Computed values

- gaseous Zr(OMe)4(CO), name: carbonyltetramethoxozirconium: G0W0@ωB97X-D3(BJ)//ωB97X-D3(BJ) (remark: not checked against measurements) BE of occupied level 7 (levels counted from the highest, degeneracies grouped) 14.9 eV, BE of occupied level 8 (levels counted from the highest, degeneracies grouped) 15.1 eV, BE of occupied level 9 (levels counted from the highest, degeneracies grouped) 15.2 eV, BE of occupied level 10 (levels counted from the highest, degeneracies grouped) 15.2 eV, BE of occupied level 11 (levels counted from the highest, degeneracies grouped) 15.5 eV, BE of occupied level 12 (levels counted from the highest, degeneracies grouped) 17.0 eV
- Ag [Fm-3m], Mo migration by the vacancy mechanism, path: the lowest for long-range travel, on Ag's site, paired with a vacancy of Ag: DFT (PBEsol) activation energy for migration 1.12 eV
- NiSi2 (nickel disilicide), B step (close-packed, with a triangular microfacet) on the (111) surface, structure fluorite, unreconstructed, step height 1 layer: r2SCAN+rVV10 on rescaled PBEsol geometries (remark: not checked against measurements; not converged with the slab's thickness or the k-mesh; not resolved from the numerical error) prefactor A of the repulsive energy per unit length A/w² between steps a distance w apart 259 meV Å
- amorphous Ga-Zn-O with Ga:Zn = 1:5, Zn atom (bonded to 3 O; to 4 O without the defect; 2.74 Å from the defect) at an O vacancy holding one H (charge +1; as H on metal; the missing O was bonded to 1 Ga and 3 Zn; nearest metals Ga at 1.8 Å, Zn at 2.0 Å, Zn at 2.5 Å, Zn at 2.7 Å and Ga at 3.2 Å): r2SCAN meta-GGA (remark: such values missed their lab check; a learned potential made the glass) ⁶⁷Zn C_Q 43.9 MHz, η (EFG) 0.33
- dried amorphous SiO2 substrate with exposed, strained silicon sites and 1.4 × 10¹⁴ free OH groups per cm², surface O atom (bonded to 2 Si, and to Al of the adsorbate; 3.0 Å below the adsorbate-free surface's top heavy atom) beside the adsorbed product of the step O-H* + AlMe3 → O-AlMe2* + CH4, coverage 0.69 × 10¹⁴ cm⁻²: HSE06 ΔSCF on r2SCAN+rVV10 geometries (remark: its lab check passed, but had no case like this; one small patch, and a learned potential made the glass; the surface is metastable, as it has a lower form; the product may have lower forms) O 1s BE (vs. E_vac of the adsorbate-free surface, one-point calibration to experiment) 538.85 eV, oxygen 1s core-electron binding energy shift (ΔCEBE) from the same level in the substrate 0.69 eV
- cubic RuTi [Pm-3m, no. 221], vacancy-assisted Nb migration, Ti-substitutional, in a pair with V_Ti, rich limits at Δμi = 0 or zero vacancy formation energy, whichever is reached first, without other compounds: RPBE on r2SCAN geometries (remark: the same calculation in r2SCAN missed its lab check; diffusion in real samples may be far faster) diffusion activation energy at the equilibrium vacancy concentration under Ru-rich conditions 4.57 eV, diffusion activation energy at the equilibrium vacancy concentration under Ti-rich conditions 6.05 eV
- o-hafnium(IV) oxide [Pca21, no. 29], Hf-site Ta paired with O-site C, charge 0, spin 1/2, on the O site with 3 Hf at a mean 2.10 Å, about C1 symmetry, nucleus: O with 4 Hf at 2.13 to 2.25 Å, 2.83 Å from the atom with the most spin: HSE06 hybrid DFT (remark: this charge is never the stable one; the electron may be partly the host's own) Np↑ − Np↓ in the atom's PAW sphere 0.016 electrons
- hexagonal Ru (elemental ruthenium) [P63/mmc, no. 194], Al-S pair (Al on Ru's site and S on Ru's site), supercell of 96 sites, pair distance 3.73 Å, ideal sites 4.27 Å apart, 3 shared host neighbours: r2SCAN meta-GGA (remark: this method missed its lab check on indium's pairs in Cu and Ag; the interaction reaches far, so further shells and periodic images may matter) pair binding energy (positive when binding is favorable) -0.086 eV
- amorphous In-Zn-O with In:Zn = 1:1, O atom (bonded to 2 In and 1 Zn; to 3 In and 1 Zn without the defect; 3.65 Å from the defect) at interstitial H (charge +1; as a hydroxyl; nearest metals Zn at 2.5 Å, Zn at 2.6 Å, Zn at 2.6 Å, In at 2.6 Å and In at 2.8 Å): HSE06 on r2SCAN geometries (remark: such values missed their lab check; a learned potential made the glass) C_Q(¹⁷O) 5.57 MHz
- [Sn(C6H4O7)(H2O)]²⁻ dianion in the aqueous phase, seesaw, singlet, ligand bound by 1 alcohol O and 2 carboxyl O; ligand, in any protonation state: citrate: B3LYP-D4/C-PCM with 12 explicit outer waters average Sn–O_alc distance 2.092 Å, average bond distance between Sn and the carboxyl O of the ligand 2.288 Å, d_avg(Sn–OH₂) 2.568 Å, number of H-bonds donated to outer-shell waters 1, number of H-bonds accepted from outer-shell waters 10
- gaseous SiMe(OEt), name: ethoxo(methyl)silicon: binary-encounter-Bethe (BEB) theory on G0W0 levels//ωB97X-D3(BJ) (remark: not checked against measurements) total electron ionization cross section at 70 eV 14.4 Å², total electron ionization cross section at 100 eV 13.9 Å², total electron ionization cross section at 200 eV 10.9 Å², total electron ionization cross section at 500 eV 6.34 Å², total electron ionization cross section at 1000 eV 3.83 Å²
- the reaction AlH3(N(CH3)3)* → AlH2(N(CH3)3)* + H* on Ir(111) precovered with 3.1 acac per nm², 1.61 nm² cell, acac: acetylacetonate: RPBE//rev-vdW-DF2 (remark: the layer has a lower arrangement that the search missed; the layer rearranges into a higher form than its reference, and a lower one may exist; the search may have missed a lower arrangement of the layer; the clean surface's cell may differ in width) change in transition-state energy from the clean surface, with both energies relative to the gas 2.24 eV
- Si–Ge bond cleavage in Si(OH)2F-GeH3 (a cluster model of SiGe) by HF2⁻ in aqueous solution, with 3 extra explicit water molecules and 1 M etchant, via an associative route: PBE0-D3(BJ)/SMD//B3LYP-D4 (remark: this method missed its lab check; ωB97M-V's barriers for Ge and SiGe are far above those from measured etch rates) activation free energy at 25 °C (largest rise from the reactants or any earlier minimum) 46.0 kJ/mol, log10 of the Eyring rate constant per bond (s⁻¹) at 25 °C and 1 M etchant 4.7
- (100) HfF4 surface, reaction Hf* + 4 F* + 3 H2O(g) → Hf vacancy + HfF(OH)3(g) + 3 HF(g) at a top Hf atom (originally bonded to 6 F), 1.52 nm² slab cell: ωB97M-V//r2SCAN+rVV10 (remark: r2SCAN+rVV10 missed its lab check on which materials etch) net reaction energy per atom removed 5.19 eV
- 3C-carborundum, Si-site B, spin state with total moment 1 μB for defect charge 0 and 0 μB for defect charge -1: DD-r2SCAN (remark: such values missed their lab check) vertical emission energy for radiative capture of an electron by the defect in charge state 0 0.76 eV, vertical photoionization energy for hole emission from charge state 0 1.85 eV
- gas-phase dissociation Hf(NiPr2)(OMe)3 → Hf(OMe)3 + NiPr2: r2SCAN-D4//ωB97X-D3(BJ) (remark: not checked against measurements) bond cleavage energy at 0 K 3.70 eV
- zircon-type hafnium(IV) silicate, Hf-site Y paired with Si-site P, charge -1, spin 1/2, about C1 symmetry, nucleus: Hf with 8 O at 2.08 to 2.28 Å, 3.45 Å from the atom with the most spin: HSE06 hybrid DFT (remark: this charge is never the stable one) atomic spin population (Voronoi partitioning) 0.005 electrons, atomic d spin population ρd (PAW sphere) 0.006 electrons
- aqueous-phase HF attack that cleaves the Ti–O bond of the Ti-silicate model cluster Ti(OH)3-OSi(OH)3, 3 added explicit waters, c(etchant) = 1 mol/L, via initial addition of the new group to the metal: LC-ωPBE-D3(BJ)/SMD//B3LYP-D4 (remark: this method missed its lab check; includes the metal's uptake of water; the metal may hold too few waters; forms with a further bridge, which can be much lower, were left out) product-complex free energy at 25 °C, referenced to the free reactants -8.5 kJ/mol
- the transition state of the gas-phase ligand exchange HfH3(CH3O) + SiH4 → HfH4 + SiH3OCH3, singlet path: ωB97X-D3(BJ) length of the Hf-O bond being cleaved 2.07 Å, MBO(Hf–O) for the breaking bond 0.60, length of the Si-H bond being cleaved 1.64 Å, MBO(Si–H) for the breaking bond 0.55, Hf···H separation in the nascent bond 1.98 Å, Mayer's bond order for the nascent hafnium-hydrogen bond 0.39
- wurtzite gallium mononitride, Ga-site Ca paired with Ga-site B, minimum-energy configuration at every charge state: HSE06 hybrid DFT (remark: not checked against measurements) minimum principal component of the elastic dipole tensor for q = 0 (positive = expansive) 1.4 eV, P2 (q = 0), elastic dipole tensor eigenvalue with P1 ≤ P2 ≤ P3 (positive for expansion) 1.8 eV, elastic dipole tensor, max. principal value (q = 0, > 0 for expansion) 15.7 eV
- gaseous B(iPr)3, name: triisopropylborane: ωB97M-V without VV10//ωB97X-D3(BJ) (remark: not checked against measurements) average static electronic dipole polarizability 18.6 Å³
- TS3 of the acid hydrolysis of the Si-O bond in Si(OH)F2-OSiH3 (a SiO2 cluster model) with H3O⁺ in water, 6 further explicit waters, etchant at 1 mol/L, associative path; at this point: H transfer: ωB97M-V/SMD//B3LYP-D4 Wiberg bond index (WBI) for the Si-O bond to the departing group 0.44, central Si atomic charge (IAO) 1.96 e, leaving O atom charge (IAO) -0.93 e
- MoC [P-6m2], dissolved Cr, rich limits set by the pure elements or spontaneous vacancies, ignoring other compounds: r2SCAN meta-GGA (remark: not checked against measurements) equilibrium Ea for interstitial diffusion from the ground-state site, Mo-rich 7.41 eV, equilibrium Ea for interstitial diffusion from the ground-state site, C-rich 7.83 eV
- amorphous InGaZnO_x (In/Ga/Zn molar ratio 2/3/1), O atom (bonded to 1 In, 1 Ga and 2 Zn; 3.05 Å from the defect) at interstitial H (charge -1; as H on metal; nearest metals Ga at 1.6 Å, In at 1.9 Å, Ga at 2.9 Å, In at 3.3 Å and Ga at 3.4 Å): HSE06 on r2SCAN geometries (remark: such values missed their lab check; a learned potential made the glass; usually not the lowest form at this charge; includes a lasting rearrangement of the glass) C_Q(¹⁷O) -2.63 MHz
- Al(CH3)2Cl* dissociation to Al(CH3)Cl* + CH3* on Rh-precovered RhAl(110) (Al/Rh termination, 15.8 Rh adatoms nm⁻²), slab cell with a surface area of 1.01 nm²: harmonic transition-state theory on r2SCAN+rVV10//rev-vdW-DF2 (remark: the same calculation in rev-vdW-DF2 missed its lab check on clean surfaces' barriers; no saddle, as the path falls straight to the products; may be too fast, as any rise to the separated fragments isn't counted) log10 of the reaction probability per gas-surface collision at 300 °C 0.0
- diamond cubic elemental silicon, Zr on a lattice site, charge-neutral defect, Zr displaced from the lattice site after relaxation: r2SCAN + T-matrix (remark: not checked against measurements) lowest resonance frequency in phonon scattering from the phase shifts, including broad resonances 2.4 THz
- reaction Al(CH3)3* → Al(CH3)2* + CH3* on Al/Ni-terminated NiAl(110) precovered with 2.4 dmap per nm², 1.64 nm² cell, dmap: 1-dimethylamino-2-propoxide: rev-vdW-DF2 (remark: this method missed its lab check on clean surfaces' barriers; the layer has a lower arrangement that the search missed; the saddle has no imaginary mode on a rigid slab; any barrier to entering the layer is left out) TS energy vs. gas-phase reactant -0.14 eV
- diamond-cubic germanium [Fd-3m, no. 227], Li interstitial defect paired with Sn on a lattice site, at the measured lattice, charge +1, C2v symmetry, local vibrational mode: the 3rd highest of 3: DFT (PBEsol) ω_harm (64-site cell, 1 k-point) 338 1/cm
- Pbca ZrO2 doped with 6.25% La on the cation sublattice, with 1.56% charge-compensating plus 3.12% uncompensated vacancies on the O sublattice, zero external stress, random alloy modelled by one Zr30La2O61 SQS: r2SCAN meta-GGA (remark: not checked against measurements) energy above the polar orthorhombic phase (Pca2_1) -6.7 meV per formula unit
- reaction HfCpNCl* → HfCpCl* + N* on Hf/N-terminated HfN(100): rev-vdW-DF2 (remark: this method puts whole depositions too far uphill) reaction energy for separately adsorbed reactants and products 2.13 eV
- adsorbed MoO3 on the (321) surface of molybdenum, slab cell with a surface area of 1.11 nm²: rev-vdW-DF2 (remark: lies above a mixture of thinner and denser layers in rev-vdW-DF2) surface work function at 4.5 adsorbates/nm² 5.60 eV, Δq_Bader per adsorbate (mean, negative for electron gain) at 4.5 nm⁻² -1.44 e
- amorphous In-Ga-O with In:Ga = 3:1, In atom (bonded to 5 O; 3.49 Å from the defect) at interstitial H (charge -1; as H on metal; nearest metals Ga at 1.6 Å, In at 2.3 Å, In at 3.0 Å, Ga at 3.4 Å and In at 3.5 Å): HSE06 on r2SCAN geometries (remark: such values missed their lab check, which had only other elements; a learned potential made the glass; usually not the lowest form at this charge; includes a lasting rearrangement of the glass) C_Q(¹¹⁵In) -268 MHz